{"compound": "Al1 O4 Pa1", "space_group": "I41/amd", "system": "temperature: 1200", "method": "PET-MAD corrected by r²SCAN, by classical dynamics at 300 K", "linear expansion coefficient α at 300 K from MD with a DFT-corrected force field [×10⁻⁶ K⁻¹]": 5.2}
{"compound": "Al1 Li1 O6 Si2", "space_group": "P21212", "system": "temperature: 1200", "method": "PET-MAD corrected by r²SCAN, by classical dynamics at 300 K", "linear expansion coefficient α at 300 K from MD with a DFT-corrected force field [×10⁻⁶ K⁻¹]": 6.1}
{"compound": "LiInSi2O6 pyroxene", "method": "PET-MAD corrected by r²SCAN, by classical dynamics at 300 K", "linear expansion coefficient α at 300 K from MD with a DFT-corrected force field [×10⁻⁶ K⁻¹]": 8.2}